DFT results

With PBEsol on HSE06 geometries, we obtain for Au on Si's site next to S on Si's site in diamond cubic Si (Fd-3m) (charge +1, spin 1, about C3v symmetry, nucleus: Si with 4 Si at 2.35 to 2.36 Å, 5.9 Å from the atom with the most spin, mean of 3 alike) (remark: the ground state is unsure; the isotropic part lacks core polarization) an isotropic HFCC of ²⁹Si of -5.16 MHz and an A_dip(²⁹Si) (A∥ = A_iso + 2A_dip) of -1.44 MHz.